Formula, Case, Method, Average interatomic distance in the bonds that stretch [Å], Bond-projected interatomic force constant in Cartesian coordinates [eV/Å²]
(2×1)-reconstructed Si(001) with all other surface sites left bare, "band of the Si-Cl stretch of Cl bonded to Si (mixed with the motion of the slab's own bonds; one mode per cell) at the reacting site before the step Cl* + H* → HCl(g) (at neighbouring atoms of two dimers in one row (Si-Cl and Sn-H)), 2.4 nm² supercell", r2SCAN+rVV10, 2.072, 13.8